We ran DFT-r2SCAN on the (010) surface of Y2Ni4Ga3 (Cmce) (no spin) and found that its E_surf is 1.55 J m⁻².

We ran r2SCAN+rVV10 on Mg₄N₂S (R-3m) and found that its magnetization M is 0.00 μ_B/atom.

We ran r2SCAN+rVV10 on the (10-1) surface of Rb2Ge2SiO7 (P21) and found that its E_surf is 0.81 J m⁻².

When Cd4(NO3)F7 (C2/m) is calculated with G0W0 from r2SCAN, the calculated QP gap at the G0W0 level is 4.32 eV.